InAl3B2P6 (P1), neutral B-on-P antisite (site 6 of 6), 24-atom cell by DFT-PBEsol -> computed energy separation between the highest filled and lowest empty states 0.000 eV
TiTaNiAu (P4mm), (110) surface, 4.5 Å film by DFT-r2SCAN -> avg. NN distance rNN 2.503 Å, slab thickness between the outermost nuclei 2.417 Å, smallest interatomic separation 2.348 Å
double perovskite Sr2CoNbO6 (Fm-3m), Cl on the O site (ClO), 1 out of 24 by DD-RSH-CAM (remark: doubtful) -> computed largest Eg near the Fermi energy 2.570 eV
Sr-Ca-Zn compound SrCa2Zn2 (Cmmm), (100) surface plane, 8.8 Å thick by PBEsol+D3(BJ) (remark: doubtful: it includes the strain energy of another functional's geometry) -> surface energy 0.86 J/m2